First-principles data

r2SCAN+rVV10 gives a Hf atom (bonded to 4 N, and to P of the surface) of intact adsorbed Hf(NMe2)4 on InP(110) (clean surface) (coverage 0.68 × 10¹⁴ cm⁻²) a minimum bond distance r_min(Hf–N) of 2.01 Å, a maximum bond distance r_max(Hf–N) of 2.19 Å, an interatomic distance of the Hf-P bond (adsorbate to substrate) of 2.84 Å and a vertical offset Δz from the highest non-H atom of the pre-adsorption surface of 2.4 Å. r²SCAN gives an O atom (bonded to 3 In and 1 Ga; 2.74 Å from the defect) at an O vacancy holding one H (charge +1; as H on metal; the missing O was bonded to 3 In and 1 Ga; nearest metals In at 2.1 Å, In at 2.3 Å, In at 2.3 Å, Ga at 2.4 Å and Ga at 3.7 Å) in amorphous phase of In-Ga-Zn-O with 3:2:1 cation stoichiometry (remark: not checked against measurements; a learned potential made the glass; without the cell's charged background, about 0.2 eV higher per unit of positive charge; with the core hole its sign may differ) an O 1s binding energy shift in the initial-state approximation, relative to the O mean in the pristine film of 0.14 eV and an initial-state O 1s core-level shift (CLS) from the same atom's binding energy in the pristine structure of 0.08 eV.